PBEsol run on AuAlSnSe₄ [P1, #1] (remark: doubtful) finished: ΔE vs. I4̄ order = 32.77 meV per atom
HSE06 run on CdSnZn₂Te₄ [Ama2, #40] (remark: doubtful: it includes the strain energy of another functional's geometry) finished: ΔE vs. I4̄ order = 4.864 meV per atom
vdW-DF2 run on Ag₂ZnCl₄ [Aem2, #39] (remark: doubtful: it includes the strain energy of another functional's geometry) finished: ΔE vs. I4̄ order = 30.31 meV per atom
HSE06 run on KLaZrSnO₆ [P4̄2₁m, #113] (remark: doubtful: it includes the strain energy of another functional's geometry) finished: ΔE vs. I4̄ order = 5.189 meV per atom
optB88-vdW run on BiGa₂AlN₄ [Aem2, #39] (remark: doubtful: it includes the strain energy of another functional's geometry) finished: ΔE vs. I4̄ order = 2.507 meV per atom
PBEsol run on Li₂InBS₄ [Aem2, #39] finished: ΔE vs. I4̄ order = 31.42 meV per atom
CAM-B3LYP run on ordered Si₀.₅Ge₀.₅S₂ [P222₁, #17] (remark: doubtful: it includes the strain energy of another functional's geometry) finished: ΔE vs. I4̄ order = 2.786 meV per atom
vdW-DF2 run on Ag₂InSbSe₄ [Ama2, #40] (remark: doubtful: it includes the strain energy of another functional's geometry) finished: ΔE vs. I4̄ order = 9.164 meV per atom
rVV10 run on Hg2SnSiP4 [Aem2] finished: ΔE vs. I4̄ order = 20.36 meV per atom
PBEsol+D3(BJ) run on CuAgGa₂Se₄ [Aem2, #39] (remark: doubtful: it includes the strain energy of another functional's geometry) finished: ΔE vs. I4̄ order = 38.36 meV per atom
r2SCAN run on Cd₄SeSPo₂ [Fmm2, #42] finished: ΔE vs. I4̄ order = 20.80 meV per atom
MS2 run on CuAgAl₂Te₄ [Aem2, #39] (remark: doubtful: it includes the strain energy of another functional's geometry) finished: ΔE vs. I4̄ order = 38.26 meV per atom
CAM-B3LYP run on Li₂TlGaSe₄ [Aem2, #39] (remark: doubtful: it includes the strain energy of another functional's geometry) finished: ΔE vs. I4̄ order = 35.82 meV per atom
r2SCAN run on MgY₂Se₄ [Aem2, #39] finished: ΔE vs. I4̄ order = 11.21 meV per atom
HSE06 run on MgAl₂Se₄ [I4̄2m, #121] finished: ΔE vs. I4̄ order = 18.84 meV per atom
HSEsol run on Ag₂CuNTe₄ [P4̄2c, #112] (remark: doubtful: it includes the strain energy of another functional's geometry) finished: ΔE vs. I4̄ order = 7.423 meV per atom